Compound & Symmetry & System & Theory & Conduction band minimum below the vacuum level [eV] \\
\hline
Y3ScC2Se2 & P3m1 & (11-20) surface, 7.3 Å film & DFT-HSE06 & 2.32 \\